BaSnO3 in R-3
functional: DFT-r2SCAN
one-third of the trace of the high-frequency dielectric tensor: 3.753
directionally averaged long-wavelength refractive index: 1.937
signed birefringence (n_ε − n_ω): -0.065
observed: BaSnO3 (Pm-3m): electronic permittivity 3.39 (single crystal, 298 K, melt-grown, ellipsometry); BaSnO3 (cubic perovskite, Pm-3m): refractive index 1.92 (single crystal, at 1800 nm)

Cu2GaBTe3Se in P1
functional: PET-MAD-S 1.6 (machine-learned potential)
transverse sound velocity v_t of the polycrystalline aggregate: 2.320 km/s
Debye temperature Θ_D from the average sound velocity: 270.0 K

In4TeSe2S in Pm
functional: MACE-MPA-0+D3(BJ) (machine-learned potential)
V/N: 30.8 Å^3/atom

rhombohedral cuprous nitrate (CuNO3) in R-3c
functional: TASK
hole effective mass m_h* harmonically averaged over directions: 3.474 mₑ

Nb3CrC4 in Pm-3m
functional: DFT-HSE06
electronic DOS in a window of about ±0.4 eV centered on the Fermi energy: 0.243 states/eV per atom
spin polarization around the Fermi energy: -13.77 %
ω_max(Γ) of the simulation cell: 630.9 cm⁻¹
highest spin magnetic moment among all atomic sites: 2.512 μB

zinc-blende beryllium sulphide, under an applied pressure of 4.5 GPa
functional: DFT-PBEsol
remark: without LO-TO splitting
maximum zone-center phonon frequency (no LO-TO splitting): 613 cm⁻¹

orthorhombic Rh3Al5 in Cmm2
functional: SOGGA
V/N: 14.0 Å^3/atom

Sr2TeI2 in P-3m1, +2% biaxial strain in the (0001) plane
functional: B1WC
calculated minimum direct energy gap: 4.149 eV

trigonal MgPb2Se3 in P-3m1, ε_biax = -2.4% in the (0001) plane
functional: DFT (LDA)
energy relative to the unstrained structure: 8.757 meV atom⁻¹
average in-plane stress (tensile positive): -2.412 GPa

Ba2InTaO6 in Fm-3m
functional: DFT-HSE06
calculated minimum direct energy gap: 5.898 eV

tetragonal La2Pd2O5 in P42/m
functional: DFT-HSE06
calculated band gap: 2.86 eV

monoclinic ScHOSe in P21/m, at the lattice parameters of YHOSe
functional: evGW@r2SCAN
calculated band gap: 4.00 eV